WC-type osmium monoboride | HSE06 hybrid DFT | net magnetic moment 0.0 μB per atom
tetragonal ZrTiSn (I4/mmm) | DFT (PBE) | net magnetic moment 0.0 μB per atom